Computed values

| crystal | symmetry | case | method | remark | result |
|---|---|---|---|---|---|
| amorphous Ga-Zn oxide (Ga:Zn = 1:1) | - | O atom (bonded to 1 Ga and 3 Zn; 3.74 Å from the defect) at interstitial H (charge -1; as a hydroxyl; nearest metals Zn at 2.4 Å, Zn at 2.5 Å, Ga at 2.6 Å, Ga at 2.7 Å and Zn at 2.7 Å) | DFT-r2SCAN | not checked against measurements; a learned potential made the glass; metals trap two of the electrons; includes a lasting rearrangement of the glass; without the cell's charged background, about 0.2 eV higher per unit of positive charge; with the core hole its sign may differ | initial-state O 1s core-level shift (CLS) from the mean O binding energy in the defect-free film 0.30 eV; O 1s BE shift (initial state only, same atom, defective minus pristine) 0.39 eV |
| Ta(CH₃O)₄(NH₂) + NH₃ → Ta(CH₃O)₃(NH₂)₂ + CH₃OH (gas-phase protonolysis) | - | - | r²SCAN-D4//ωB97X-D3(BJ) | the same calculation in ωB97M-V missed its lab check on transition metals' reaction enthalpies | enthalpy of reaction at 298 K 53.2 kJ mol⁻¹ |
| 4H-SiC | - | O–B complex (Oᵢ–B_Si), 4H host, defect with charge -1 and Cs point-group symmetry | HSE06 at r²SCAN's lattice | - | bond length r(B–O) in the defect centre 1.426 Å; bond length r(O–C) in the defect centre 1.403 Å |
| amorphous In-Ga-Zn oxide (In:Ga:Zn = 1:2:1) | - | In atom (bonded to 5 O; 2.85 Å from the defect) at an O vacancy (charge 0; the missing O was bonded to 1 In and 2 Ga; nearest metals Ga at 1.6 Å, Ga at 1.6 Å, In at 2.9 Å, Ga at 3.1 Å and Zn at 3.1 Å) | HSE06 on r²SCAN geometries | such values missed their lab check, which had only other elements; a learned potential made the glass | ¹¹⁵In nuclear quadrupole coupling constant (C_Q) 378 MHz |
| HF-mediated Ge–O cleavage of Ge(OH)₃-OSiH₃ in water (cluster model for the oxide of SiGe) | - | 1 extra explicit H2O, 1 M etchant, associative mechanism | ωB97M-V/SMD//B3LYP-D4 | this method missed its lab check; a structure keeps a stray imaginary mode | electronic energy of intermediate 1 (adduct) referenced to the infinitely separated reactants -51.8 kJ mol⁻¹ |
| gaseous Ge(dmae)2 | - | name: bis(2-dimethylaminoethoxo)germanium | binary-encounter-Bethe (BEB) theory on G0W0 levels//ωB97X-D3(BJ) | not checked against measurements | total ionization cross section at an incident electron energy of 8 eV 0.144 Å²; total ionization cross section at an incident electron energy of 10 eV 0.923 Å²; total ionization cross section at an incident electron energy of 12 eV 2.54 Å²; total ionization cross section at an incident electron energy of 15 eV 6.02 Å²; total ionization cross section at an incident electron energy of 20 eV 13.8 Å²; total ionization cross section at an incident electron energy of 30 eV 25.2 Å² |
| a bilayer of PtSSe (Se-Pt-S from the bottom) on PtS2 in AbC BaC stacking | - | sites lettered from the bottom, anions in capitals, strained to a common lattice | DFT (LDA) | not checked against measurements | stacking energy ΔE_stack relative to the AbC AcB registry 19.51 meV per unit cell; distance from the top atomic plane of the lower layer to the bottom atomic plane of the upper layer 2.739 Å; electrostatic potential of the top vacuum region relative to the bottom one -589.3 mV; frequency of the shearing vibration between rigid layers 19.9 1/cm; ω_LBM (rigid layers) 30.9 1/cm |
| β-Si3N4(10-10) with 4.5 NH2 and 4.5 NH per nm² | - | band of the N-H stretch of hydrogen-bonded NH2 bonded to Hf and Si (one mode per cell) at the reacting site after the step N-H* + HfCl4 → N-HfCl3* + HCl, 1.3 nm² cell | r²SCAN+rVV10 | such values missed their lab check in r2SCAN+rVV10; the product may have lower forms | harmonic vibrational frequency 3018 1/cm; vibrational wavenumber in the harmonic approximation with hydrogen exchanged for deuterium 2202 1/cm |
| SiH₃N(CH₃)₂(ads) → N(CH₃)₂(ads) + SiH₃(ads) on Mo₃Si(110) (Si termination, Br precoverage 7.4 nm⁻²) | - | 1.35 nm² surface supercell | harmonic transition-state theory on RPBE//rev-vdW-DF2 | may be too fast, as any rise to the separated fragments isn't counted | log10(reaction probability per collision from the gas) at 300 °C, site blocking by the layer ignored -50.6 |
| Al | Fm3̄m, #225 | F adatom on the (111) surface, unreconstructed vicinal (332) surface, close-packed B-type steps (triangular microfacet), terrace width 13.1 Å, one F atom per 8.5 Å of step length | RPBE on rescaled PBEsol geometries | the same calculation in r2SCAN+rVV10 missed its lab check | energy gain on moving from the preferred terrace site to the preferred step site (positive if more stable at the step) 0.37 eV; change in step line energy upon F segregation from the terrace to the step edge -43 meV/Å; base-10 logarithm of the occupation of the most favourable step site relative to the most favourable terrace site (dilute Boltzmann approximation, 25 °C) 6.3; base-10 logarithm of the occupation of the most favourable step site relative to the most favourable terrace site (dilute Boltzmann approximation, 200 °C) 3.9; base-10 logarithm of the occupation of the most favourable step site relative to the most favourable terrace site (dilute Boltzmann approximation, 400 °C) 2.8 |
| gas-phase protolysis Sc(Me-amd)Cp2 + N2H4 → Sc(Me-amd)(NH2NH)Cp + CpH | - | Me-amd: N,N'-dimethylacetamidinate | ωB97X-D3(BJ) | - | first reactant's reacting Sc–C bond length 2.47 Å; Mayer's bond order for the reacting scandium-carbon bond in the first-listed reactant 1.74; Hirshfeld atomic charge on scandium in reactant 1 0.42 e; length of the reacting H–N bond in the second reactant 1.02 Å; Mayer bond order of the second reactant's reacting hydrogen–nitrogen bond 0.99 |
| amorphous In-Ga-Zn-O (In:Ga:Zn = 3:1:1) | - | Ga atom (bonded to 4 O; 2.99 Å from the defect) at an O vacancy holding one H (charge +1; as H on metal; the missing O was bonded to 2 In, 1 Ga and 1 Zn; nearest metals Ga at 1.7 Å, In at 2.2 Å, In at 2.3 Å, Zn at 2.7 Å and Ga at 3.2 Å) | DFT-r2SCAN | such values missed their lab check; a learned potential made the glass; includes a lasting rearrangement of the glass; the sign means little, as η is near 1 | ⁷¹Ga quadrupolar coupling constant C_Q 14.6 MHz; electric field gradient asymmetry parameter 0.99 |
| NbSi2 | P6222 | O trapped at a vacancy of Nb, O next to 3 Si | r²SCAN+rVV10 on rescaled r²SCAN geometries | not checked against measurements | binding energy Eb between the vacancy and the O interstitial (zero-point vibrations omitted, positive if binding is favourable) 1.60 eV; Eb(O–vacancy) for interstitial O (positive = bound, incl. r²SCAN ZPE) 1.61 eV |
| AlN(101̄0) with OH and H coadsorbed one per site on all first-layer Al and N atoms respectively | - | band of the O-H stretch of weakly hydrogen-bonded OH bonded to Al (one mode per cell) at the reacting site after the step O-H* + HfCl4 → O-HfCl3* + HCl, 0.9 nm² supercell | DFT-PBEsol | the product may have lower forms | harmonic vibrational frequency 3699 1/cm |
| amorphous In-Ga oxide (In:Ga = 2:1) | - | Ga atom (bonded to 4 O at 1.82 to 1.94 Å) (the lower in coupling of 2 such), defect-free, quenched sample 5 | DFT-r2SCAN | such values missed their lab check; a learned potential made the glass | ⁷¹Ga quadrupolar coupling constant C_Q 14.0 MHz; electric field gradient asymmetry parameter 0.38 |
| CH₃CHOH adsorbed on a (111) rhodium surface already carrying 1.9 acetylacetonate groups per square nanometer | - | 1.57 nm² cell, acac: acetylacetonate | RPBE//rev-vdW-DF2 | the same calculation in rev-vdW-DF2 missed its lab check on clean surfaces | ΔE_form with CH₄, H₂O and H₂ gases as the energy reference 2.88 eV |
| isolated slab of 8 cation layers cleaved from bulk Fm-3m fluorite CeO₂ parallel to (110) | - | after adsorption of 2 H₂O per 42 Å² on each of the two surfaces | LDA on r²SCAN+rVV10 geometries | not checked against measurements; sensitive to the arrangement of H | magnitude of the vacuum potential step across the slab 0.02 eV |
| an O vacancy near the interface of HfSiO4 on Si(001) | - | 4.0 Å into the amorphous HfSiO4 from interface 1, the upper (001) face of Si against HfSiO4, at a site bonded to 2 Hf + 1 Si | DFT-r2SCAN | one site in one model; shallow levels aren't counted; includes a wider rearrangement of the stack; a nearby site is lower; a lower state of another sort isn't counted; the defect moves or rebonds away from this site; a lower structure may be missing | preferred charge state for a Fermi level at the Si valence-band edge 2 e; q at EF = E_CBM of Si 0.00 e |
| interstitial O near the interface of SiO2 on the polar faces of Al0.25Ga0.75N | - | 2.4 Å into the Al0.25Ga0.75N from interface 2, the N face, (000-1), of Al0.25Ga0.75N against SiO2, bonded to 2 Al + 2 Ga at charge +2, bonded to 2 Al + 1 Ga at charge -2, Fermi level at the VBM of Al0.25Ga0.75N, against O2 molecules | DFT-r2SCAN | one site in one model; includes a wider rearrangement of the stack; the defect moves or rebonds away from this site; its depth differs with its charge; not checked against measurements | ΔEf, charge state +1 -0.51 eV |
| gaseous MoO(NMe2) | - | name: (dimethylamido)oxomolybdenum | binary-encounter-Bethe (BEB) theory on G0W0 levels//ωB97X-D3(BJ) | not checked against measurements | Maxwellian-averaged ionization rate coefficient at an electron temperature of 2 eV 8.6e-16 m³/s; Maxwellian-averaged ionization rate coefficient at an electron temperature of 3 eV 5.1e-15 m³/s; Maxwellian-averaged ionization rate coefficient at an electron temperature of 5 eV 2.6e-14 m³/s; Maxwellian-averaged ionization rate coefficient at an electron temperature of 10 eV 1.2e-13 m³/s |
| hydroxylated monoclinic HfO2(-111), with 2.3 terminal OH and 2.3 bridging OH per nm² | - | loss peak (mostly the O-H stretch of hydrogen-bonded OH bonded to two Hf) in the infrared difference spectrum (after less before, reacting groups only, field normal to the surface, 20 cm-1 line width) of the step O-H* + AlEt3 → O-AlEt2* + C2H6, 1.3 nm² cell | r²SCAN+rVV10 | not checked against measurements; the product may have lower forms | decrease in IR intensity per cell (single-line equivalent, matched by peak height) 38 km/mol |
| clean Ge(111)-2×2 with adatoms | - | reaction B(CH3)3(g) → B(CH3)2* + CH3* (dissociative adsorption; B(CH3)2 goes to the Ge rest atom and CH3 to the Ge adatom) at an adatom and the nearest rest atom (bare Ge and bare Ge), 1.66 nm² cell | r²SCAN+rVV10 | this method missed its lab check on barriers | activation energy from the adsorbed state 1.03 eV; ETS relative to separated reactants 0.58 eV; reverse activation energy 1.20 eV; overall energy barrier (largest rise from any state to a later one) 1.03 eV |
| RuSi | Pm3̄m, #221 | (111) equi-biaxial tensile straining with free Poisson relaxation perpendicular to the plane | RPBE | past the first instability in r2SCAN | in-plane Cauchy stress (σ1 + σ2)/2 under 18% biaxial strain 32.1 GPa; in-plane Cauchy stress (σ1 + σ2)/2 under 20% biaxial strain 32.4 GPa; in-plane Cauchy stress (σ1 + σ2)/2 under 22% biaxial strain 32.3 GPa; in-plane Cauchy stress (σ1 + σ2)/2 under 24% biaxial strain 31.8 GPa; in-plane Cauchy stress (σ1 + σ2)/2 under 26% biaxial strain 31.2 GPa |
| Ru diffusion along the coincidence interface of Mo(110) with Ti-terminated TiN(111) | - | matched at 14:13 surface cells, rotated by 0.8°, TiN strained by 0.2% and -2.7% | DFT-r2SCAN | this method missed its lab check; an idealized interface; may depend on the cell's width | minimum activation energy over directions, referenced to bulk diffusion 0.09 eV; activation energy of the triple product sδD_gb minus that of bulk diffusion (easiest direction) -0.55 eV |